Simulation summary

r2SCAN meta-GGA predicts that an O2 molecule at an interstitial site in amorphous InGaZnO with an In:Ga:Zn ratio of 1:1:4 (at a site beside a void where it rests at charge 0 as a triplet O2 molecule, with O bonded to Zn at 2.48 Å, and O bonded to no metal) (remark: a learned potential made the glass; not checked against measurements, and a related check on crystals missed; one site in one model) has a (0/2-) level's depth below the conduction band minimum of 0.25 eV, a (0/-) level's depth below the conduction band minimum of 0.34 eV and a (-/2-) level's depth below the conduction band minimum of 0.17 eV.
HISS gives interstitial O in amorphous In-Ga-Zn oxide (In:Ga:Zn = 10:1:1) (at a site where it rests at charge 0 as a peroxide ion, with O bonded to Zn at 2.00 Å, In at 2.14 Å, and O bonded to In at 2.17 Å, In at 2.41 Å) (remark: a learned potential made the glass; not checked against measurements, and a related check on crystals missed; one site in one model) a (0/2-) level's depth below the conduction band minimum of 1.03 eV and a (0/2-) level relative to the valence band maximum of 1.88 eV.
DD-PBE0 predicts that O interstitial in amorphous In-Ga-O (In:Ga = 1:2) (at a site where it rests at charge 0 as a peroxide ion, with O bonded to Ga at 1.88 Å, Ga at 2.12 Å, and O bonded to Ga at 2.00 Å, Ga at 2.01 Å) (remark: a learned potential made the glass; not checked against measurements, and a related check on crystals missed; one site in one model; includes a lasting rearrangement of the glass) has a (0/2-) level's depth below the conduction band minimum of 1.95 eV and a (0/2-) level relative to the valence band maximum of 2.11 eV.
HSE06 hybrid DFT predicts that missing oxygen atom in amorphous In-Ga oxide with an In-to-Ga atomic ratio of 2:1 (mean over 3 sites with 3 In + 1 Ga around the O site) (remark: a learned potential made the glass; not checked against measurements; the RPA puts such levels lower in energy; leaves out sites that trap nothing; some of its traps are shallow in r2SCAN, and may ionise in a larger cell) has a (2+/0) level's depth below the conduction band minimum of -0.59 eV.